Na4Co7O16 (P21) by r2SCAN => mean distance from the Na site to its first shell of neighbours 2.223 Å